Crystal & Symmetry & System & Theory & Remark & Result \\
\hline
gaseous Ga(iPr)3 & - & name: triisopropylgallium & binary-encounter-Bethe (BEB) theory on G0W0 levels//ωB97X-D3(BJ) & not checked against measurements & electron energy at the peak of the ionization cross section 72 eV \\
AlN & - & Sb dopant on a N site (Sb$_\text{N}$), total spin moment of 1 μB in the +5 charge state and 0 μB in the +4 charge state, with a metastable structure in the +4 charge state & HSE06 & one charge is never the lowest (negative U); the spin is unsure; an unsure charge correction & mass-weighted displacement ΔQ between the charge states (+5/+4) 6.58 amu^½ Å; largest displacement of an atom between the charge states (+5/+4) 0.59 Å \\
Nb & Im-3m & H-N pair (interstitial H and interstitial N), 108-site supercell & PBEsol on rescaled r²SCAN geometries & not checked against measurements; the interaction reaches far, so further shells and periodic images may matter & binding energy (of the most stable configuration found, positive if they attract) 0.083 eV \\
HfZrO4 & Pc & N on O's site next to W on Hf's site, polar orthorhombic phase, Hf and Zr in alternate (001) planes, charge +3, at a 3-fold site of O, C1 symmetry & PBEsol at r²SCAN's lattice & the structure may be metastable in r2SCAN & bond length N-O (at the defect) 1.447 Å \\
MgCl2(10-14) & - & ligand transfer Cl* + SiI(CH3)3 → I* + SiCl(CH3)3, which hands I to a top Mg atom (originally bonded to 5 Cl), 1.56 nm² cell & HSE06-D3(BJ)//r²SCAN+rVV10 & r2SCAN+rVV10 missed its lab check on barriers & activation barrier (from the adsorbed state) 1.19 eV; transition-state energy (relative to the separated reactants) 0.43 eV; reverse barrier (from the adsorbed products) 0.62 eV \\
pristine Mo(110) & - & band of the rock of CH3 bonded to C (mixed with the torsion of CH3 bonded to C; skeletal bend at CH bonded to two C and N; the 8th highest in wavenumber of 8 such; one mode per cell) at the reacting site after the step SiH3(NiPr2) → SiH3* + NiPr2*, 1.1 nm² surface cell & rev-vdW-DF2 & not checked against measurements; the product may have lower forms & infrared intensity (per cell, field normal to the surface) 0.0 km/mol \\
interstitial O in amorphous Ga-Zn-O with an Ga/Zn atomic ratio of 1/5 & - & site hosting a peroxide (O–O) dimer at q = 0, O neighbours Zn at 2.02, 2.03, 2.10 Å and O neighbours Zn at 1.96, 2.16 Å, n-type limit with E$_{F}$ at the CBM, O chemical potential from ½O$_{2}$ & HSE06 (relaxed in HSE06) & a learned potential made the glass; not checked against measurements, and a related check on crystals missed; one site in one model & formation energy (charge 0) 0.81 eV \\
amorphous InGaZnO4 of low density (5.24 g/cm³) & - & O atom (bonded to 1 In and 2 Ga; 2.55 Å from the defect) at an O vacancy with one H 2.1 Å away (charge -1; as H on metal; the missing O was bonded to 2 Ga and 1 Zn; the metals nearest to the vacant site are Ga at 1.4 Å, Ga at 1.4 Å, Zn at 1.9 Å, Ga at 3.8 Å and In at 3.8 Å) & HSE06 on r²SCAN geometries & such values missed their lab check; a learned potential made the glass; metals trap two of the electrons, and in HSE06 such forms are almost never as stable as charge +1 & quadrupole coupling C_Q of ¹⁷O 5.33 MHz \\
amorphous In2O3 & - & O atom (bonded to 5 In at 2.22 to 2.52 Å), defect-free, quenched sample 6 & HSE06 on r²SCAN geometries & such values missed their lab check; a learned potential made the glass & quadrupole coupling C_Q of ¹⁷O -2.93 MHz \\
α-Al$_{2}$O$_{3}$ & R$\bar{3}$c, #167 & N-F pair (N$_\text{O}$–F$_\text{O}$), charge -1, spin 1/2, about C1 symmetry, nucleus: F with 3 Al at 1.75 to 2.10 Å, part of the defect, 2.41 Å from the atom with the most spin & r²SCAN on HSE06 geometries & this charge is never the stable one; in a test radical the isotropic part was over 25% off the all-electron value & isotropic ¹⁹F hyperfine coupling a 1804 MHz; axial ¹⁹F hyperfine coupling b (A∥ = a + 2b) 94.7 MHz \\
hexagonal La$_{2}$O$_{3}$ & P$\bar{3}$m1, #164 & H-vacancy pair (H$_\text{i}$–Vac$_\text{O}$), charge -3, spin 1, on the O site with 4 La at a mean 2.39 Å, about C3v symmetry, nucleus: H with 4 La at 2.28 to 2.38 Å, part of the defect, 2.28 Å from the atom with the most spin & DD-PBE0 on HSE06 geometries & not fully relaxed & isotropic ¹H hyperfine coupling a -2.72 MHz; axial ¹H hyperfine coupling b (A∥ = a + 2b) -0.49 MHz; net spin on the atom (in its Voronoi cell) 0.042 electrons \\
(110) surface of germanium with every outermost atom terminated by a single hydrogen atom & - & etch step (*Ge)(*GeH)Ge(OH)2 + H2O(g) → (*Ge)Ge(OH)3 + *GeH2 (H2O breaking the Ge-Ge chain bond; once the site has reacted with 1 H2O), cell area 1.36 nm² & HSE06-D3(BJ)//r²SCAN+rVV10 with a ωB97M-V cluster correction & not checked against measurements & adsorption energy before reaction (negative if bound) -0.44 eV; reaction energy (from the separated reactants to the product) 0.41 eV \\
GaN & P63mc & recoiling Ga atom, wurtzite structure, bonded to 4 N, 192-atom cell at 0 K, kicked about 3° off the line of one of its bonds, towards that neighbour, 3° from pointing at a bonded neighbour, 108° from the c axis, on a line that passes 0.1 Å from the N atom 1.9 Å ahead & r²SCAN molecular dynamics & - & farthest excursion of the struck atom (after a recoil of 29.7 eV) 3.99 Å \\
InAlP2 (P-4m2) with Zn on 3.12% of the Al sites (3.4×10²⁰ cm⁻³) & - & ordered alloy, periodic array of neutral dopants, at the undoped r2SCAN lattice, no spin-orbit coupling & r2SCAN & not checked against measurements & Fermi level below the valence band edge (undoped host with as many holes in rigid bands) 0.151 eV; density of states at the Fermi level (undoped host with as many holes in rigid bands) 4.2e+21 per eV per cm³ \\
gaseous LaCp2H & - & name: bis(cyclopentadienyl)hydridolanthanum & ωB97M-V//ωB97X-D3(BJ) & - & La 5d share of the extra electron's orbital in the relaxed anion 40 %; La 6s share of the extra electron's orbital in the relaxed anion 28 %; C 2p share of the extra electron's orbital in the relaxed anion 8 %; share of the extra electron's orbital in the relaxed anion that lies outside the free atoms' occupied shells 23 %; root-mean-square radius of the extra electron's orbital in the relaxed anion 3.0 Å \\
MoO$_{2}$Cl adsorbed on the Si-terminated Mo$_{3}$Si(110) surface precovered with 17.7 Si atoms/nm² & - & supercell area of 1.35 nm² & RPBE//rev-vdW-DF2 & the same calculation in rev-vdW-DF2 missed its lab check on clean surfaces; the search may have missed a lower arrangement of the layer; the clean surface was searched harder than the layer & change in adsorption energy from the clean surface (positive if weaker) 0.65 eV \\
gas-phase ligand exchange TaCp(CO)4 + AlH3 → TaH(CO)4 + AlH2Cp & - & - & transition-state theory with Eckart tunneling on PW6B95-D3(BJ)//ωB97X-D3(BJ) & not checked against measurements; in ωB97M-V at 300 °C it's limited by the products' separation, so only an upper bound & log10 of the rate constant in cm³ molecule⁻¹ s⁻¹ (100 °C, high-pressure limit) -39.4; log10 of the rate constant in cm³ molecule⁻¹ s⁻¹ (200 °C, high-pressure limit) -32.5; log10 of the rate constant in cm³ molecule⁻¹ s⁻¹ (300 °C, high-pressure limit) -28.0; log10 of the rate constant in cm³ molecule⁻¹ s⁻¹ (400 °C, high-pressure limit) -24.8 \\
aqueous cleavage of the Si-H bond in SiH$_{2}$(SiH$_{3}$)-H (Si cluster model) by HF with H$_{3}$O⁺ & - & 3 additional explicit water molecules, 1 M preassociated etchant, direct pathway without adduct formation & ωB97M-V/C-PCM//B3LYP-D4 & this method missed its lab check; the change with temperature is unreliable & log10 of the Eyring rate per bond in s⁻¹ (80 °C, 1 mol/L of preassociated etchant) -4.8 \\
gas-phase dissociation W(O)Et4 → W(O)Et3 + C2H5 & - & - & r²SCAN-D4//ωB97X-D3(BJ) & not checked against measurements & bond dissociation energy at 0 K 1.71 eV \\
Al(C2H5)2(dmap) adsorbed on Al/Cu-terminated θ-CuAl2(101) & - & dmap: 1-dimethylamino-2-propoxide & optB88-vdW//rev-vdW-DF2 & the same calculation in rev-vdW-DF2 missed its lab check on binding energies & harmonic free energy of adsorption at 10 Pa (200 °C) -0.29 eV; harmonic free energy of adsorption at 10 Pa (300 °C) 0.00 eV; harmonic free energy of adsorption at 10 Pa (400 °C) 0.29 eV \\
amorphous indium gallium zinc oxide with an atomic ratio of In:Ga:Zn = 1:4:1 & - & O atom (bonded to 2 Ga and 1 Zn; to 3 Ga and 1 Zn without the defect; 2.70 Å from the defect) at an O vacancy (charge +2; the missing O was bonded to 2 Ga and 1 Zn; nearest metals Zn at 2.0 Å, Ga at 2.4 Å, Ga at 3.0 Å, Zn at 3.5 Å and In at 3.6 Å) & LAK on r²SCAN geometries & such values missed their lab check; a learned potential made the glass & quadrupole coupling C_Q of ¹⁷O 4.52 MHz \\
TiO$_{2}$ (amorphous) & - & reaction Ti-O + HBr → Ti-Br + H-O of one molecule with one Ti-O bond, for cleavage of one 1.92 Å bond selected for a low transition-state energy, where the attacked Ti has 5 O neighbors and the departing O has 3 Ti neighbors, with angles of 101° and 131° to the bond at that O & rev-vdW-DF2 on r²SCAN+rVV10 geometries & the same calculation in r2SCAN+rVV10 missed its lab check on reaction energies; a learned potential made the glass; other bonds change too; the search is unsure in glasses with a metal; the molecule falls apart with no barrier; the attacked bond doesn't fully break & reaction energy (from the free gas and the empty glass, negative if favourable) 0.26 eV \\
MgAl$_{2}$O$_{4}$ (amorphous) & - & reaction Al-O + HF → Al-F + H-O of one molecule with one Al-O bond, in the reacted configuration of a chosen 1.73 Å Al–O bond whose attacked Al is bonded to 4 O and whose leaving O is bonded to 2 Al and 2 Mg at 118°, 127° and 130° to it & r²SCAN+rVV10 & a learned potential made the glass; other bonds change too; the molecule falls apart with no barrier; the attacked bond doesn't fully break & Bader charge of the attacked Al 2.51 e; Bader charge of the leaving O -1.51 e; Bader charge of the molecule's F -0.90 e; Bader charge of the transferred H 0.60 e \\
heavily mercury-doped GaAs (F-43m, 1.4×10²¹ dopant atoms/cm³ on 6.25% of the gallium sites) & - & neutral dopants arranged periodically, fixed undoped r2SCAN cell, without spin-orbit interaction & HSE06 on r²SCAN geometries & not checked against measurements & number of free holes per dopant 1; calculated band gap of the undoped host 1.300 eV \\